We ran PBEsol ΔSCF on r²SCAN+rVV10 geometries on a surface Zn atom (bonded to 3 O, and to Si of the adsorbate; 0.3 Å above the adsorbate-free surface's top heavy atom) beside the adsorbed product of the step Si2Cl6 → SiCl3* + SiCl3* (SiCl3 = trichlorosilyl) on bare wurtzite ZnO(10-10) (coverage 0.75 per nm²) (remark: its lab check passed, but had no case like this; the product may have lower forms) and found that its XPS chemical shift of Zn 2p3/2 from the substrate component is 0.77 eV.